First-principles data

* Ca3Al2N4 (space group Pnnm, no. 58): r2SCAN meta-GGA bulk modulus 113 GPa